Computed values

Crystal; Symmetry; System; Theory; Result
Mo; Im-3m; under a constant hydrostatic tension of 2 GPa, in shear on (112) along [-1-11], other stresses relaxed, stress and strain counted from the hydrostatic state; DFT (r2SCAN); "minimum Mo–Mo distance at maximum stress among atoms that are neighbors in the unstrained crystal 2.63 Å; d_max(Mo–Mo) at peak stress over the neighbour pairs of the undeformed lattice 3.42 Å"
(113)/[1-10] STGB in C11b MoSi2; -; -; DFT (r2SCAN); "nearest-neighbour Mo–Mo spacing (minimum) 2.48 Å; minimum Mo–Si separation 2.49 Å; nearest-neighbour Si–Si spacing (minimum) 2.32 Å"
(33-62) twin boundary of MoP with the WC structure; -; -; DFT (r2SCAN); "nearest-neighbour Mo–Mo spacing (minimum) 2.79 Å; minimum Mo–P separation 2.32 Å; nearest-neighbour P–P spacing (minimum) 2.57 Å"
single Mo atom on free-standing monolayer 1H-MoS2 with one S of the top layer substituted by O; -; at the saddle point for penetration through the sheet; r2SCAN+rVV10; "d_min(Mo-Mo) 2.45 Å; structural deformation energy of the sheet 7.50 eV"